NaCl-type MgO with 4 Be substituted for Mg per 16 formula units, lowest arrangement found, stress-free by GGA-PBEsol (remark: not checked against measurements) → energy relative to 0.75 rock-salt MgO + 0.25 wurtzite BeO 242.5 meV per formula unit